crystal, symmetry, case, method, remark, work function [eV]
MoPtPd, -, "(110)-oriented film, thickness: approx. 11 Å, indexing: ordered cell, substitution: Au for outermost Pd", SG4, -, 5.15
Mg4La2PtAg, Amm2, "(010)-oriented surface, 11.0 Å thick layer", rMGGAC, -, 3.13
Sn3BiTe4, R-3m, "(10-10) surface, 6.6 Å film", DFT-PBEsol, -, 4.04
Sc2Au4ZnGa, R-3m, "(10-10)-oriented surface, 5.3 Å thick layer", DFT-PBEsol, -, 4.43
HfZrS2Se2, -, "substitutional Bi impurity at the Se site (site 1 of 4) in a sheet, site fraction 1/12", SOGGA, -, 5.30
K2N2Cl, -, "(010)-oriented film, ca. 8 Å thick, in the ordered crystal's own setting", optB86b-vdW, -, 1.88
Y5Ir4Ni, P4/mmm, "(110) surface, 7.1 Å film", r²SCAN+rVV10, -, 3.80
TaNiP, Pnma, "(100) surface, 6.0 Å film", DFT-HSE06, -, 5.05
MgZrAl, -, "(10-10)-oriented film, ca. 14 Å thick, in the ordered crystal's own setting", DFT-r2SCAN, -, 3.90
Ba2O, P4/nmm, "(100)-oriented surface, 7.6 Å thick layer", r²SCAN+SOC, -, 2.08
CrMnAl2, P4mm, "(110)-oriented surface, 6.1 Å thick layer", DFT-PBEsol, -, 4.63
Ti3Mo2, -, "(0001) film, about 9 Å thick ({111} on the underlying cubic axes), with Nb for the outermost Ti", MS0, -, 3.71
La2FeCoCGe2, Cm, "(010)-oriented surface, 8.0 Å thick layer", DFT-r2SCAN, -, 3.79
Y3Sc7, -, "(100) film, about 8 Å thick ({110} on the underlying cubic axes)", WC, -, 3.09
IrPtSi, F-43m, "(110)-oriented surface, 6.0 Å thick layer", DFT-HSE06, -, 5.36
ScNbB3, Cmcm, "(001)-oriented surface, 9.3 Å thick layer", DFT-HSE06, -, 3.84
Ti2CuH2, I4/mmm, "(100)-oriented surface, 9.3 Å thick layer", DFT (LDA), -, 4.17
RhZn, -, "(110)-oriented film, thickness ≈ 10 Å, Ni substituted for the outermost Rh", DFT-HSE06, doubtful, 4.28
Ta2Nb5, I4/mmm, "(110)-oriented surface, 4.6 Å thick layer", DFT-r2SCAN, -, 4.52
Fe4Rh5Cu, P4/mmm, "(101)-oriented surface, 8.8 Å thick layer", HISS, -, 3.79
HfAgZn, -, "(11-20) film, about 9 Å thick", DFT-r2SCAN, -, 4.56
tin arsenide (SnAs), I4mm, "(100)-oriented surface, 4.0 Å thick layer", DFT-PBEsol, -, 4.73
FePdSb4, P21/c, "(001) surface, 12.8 Å film", DFT-PBEsol, -, 4.19
C14 Laves phase KNa2, -, "(10-10)-oriented surface, 19.0 Å thick layer", DFT-PBEsol, -, 2.46
Ru5Ni2, R-3m, "(11-20)-oriented surface, 4.0 Å thick layer", HSE03, -, 4.30
Al2BP2As, I-4m2, "(100)-oriented surface, 7.3 Å thick layer", DFT-PBEsol, -, 4.89
Mo2ReSSe5, Cm, "nanosheet, 1 layer thick", rVV10, doubtful, 4.35
Y2Cu2Ga, C2/c, "(010) surface, 10.8 Å film", r²SCAN+SOC, -, 3.36
Fe8Pt, I4/mmm, "(100)-oriented surface, 12.8 Å thick layer", DFT-PBEsol, -, 4.05
Ti3MoC4, I4/mmm, "(100)-oriented surface, 10.7 Å thick layer", BEEF-vdW, -, 4.18
IrPt3Sb8, R-3, "(0001)-oriented surface, 3.7 Å thick layer", r²SCAN+rVV10+SOC, -, 4.61
Ti3Co2Au3, P-62m, "(10-10)-oriented surface, 17.6 Å thick layer", HSEsol, -, 4.07